Calculated properties

compound & space group & system & method & remark & maximum zone-center phonon frequency (no LO-TO splitting) [cm^-1] \\
\hline
L12 Fe3Ga & Pm-3m & +1% biaxial strain in the (001) plane & r²SCAN & without LO-TO splitting & 311 \\